Computed values

crystal	symmetry	theory	result
BiLa₃O₆	Pm, No. 6	r²SCAN	volume 16.3 Å³ per atom
Gd2ZnSb4	P-4m2	r²SCAN	volume 26.7 Å³ per atom
RuSc₂B₆	Pmma, No. 51	GGA-PBE	shear modulus 192 GPa; Young's modulus 447 GPa
CuAg₃F₆	P2₁/c, No. 14	r²SCAN	net moment 0.00 μB per atom